A C atom (in C12H34N4Zr; bonded to 3 H and N; one of 4 alike) of reacted Zr(NEtMe)4 (turned into C12H34N4Zr (with H2 from the slab, on O)) on a-SiO2 (4.1 OH/nm²) (θ = 0.69 nm⁻²) was studied in PBEsol ΔSCF on r²SCAN+rVV10 geometries (remark: not checked against measurements; one small patch, and a learned potential made the glass; the surface is metastable, as it has a lower form; other products may be lower), where its C 1s core-electron binding energy shift ΔCEBE relative to C with 3 H and N as bonded neighbours in Zr(NEtMe)4 vapour equals 0.55 eV.